{"compound": "B2(ads) → 2 B(ads) on Rh(211)", "method": "r2SCAN+rVV10//rev-vdW-DF2", "remark": "not checked against measurements; the slab's lower magnetic state isn't used", "reaction energy relative to isolated adsorbed species, without coadsorbate interactions [eV]": -1.41}
{"compound": "(2×1)-reconstructed Si(100) surface with each dimer atom capped by one H", "system": "surface Si atom (bonded to 2 H and 2 Si; 0.1 Å above the adsorbate-free surface's top heavy atom) beside reacted SF6 (split into F4S (with no bond to the surface) and 2 × F (on Si)), coverage 0.85 × 10¹⁴ cm⁻²", "method": "HSE06 ΔSCF on r2SCAN+rVV10 geometries", "remark": "its lab check passed, but had no case like this; other products may be lower", "Si 2p3/2 core-level binding energy (CLBE, from the surface's pre-adsorption vacuum level, aligned to one measured peak) [eV]": 104.23, "Si 2p3/2 core-level shift with respect to the substrate line [eV]": 0.32}
{"compound": "MgO", "space_group": "Fm-3m", "system": "Ge on Mg's site, charge 0, atom: Ge with 6 O at 2.23 to 2.24 Å, part of the defect", "method": "PBEsol ΔSCF on r2SCAN geometries", "remark": "such values missed their lab check", "Ge 2p core-level binding energy shift relative to substitutional Ge on the Mg site in charge state +2 [eV]": -2.37}
{"compound": "single F-for-O substitution in a low-density model of amorphous InGaZnO₄ at 5.53 g/cm³", "system": "O site, original bond lengths 1.83 Å (Ga), 1.98 Å (Zn), 2.16 Å (In), 2.49 Å (Zn)", "method": "HSE06", "remark": "a learned potential made the glass; not checked against measurements; one site in one model; in a larger cell the conduction band may take its electrons", "transition level ε(+1/-1) measured down from the CBM [eV]": -0.59}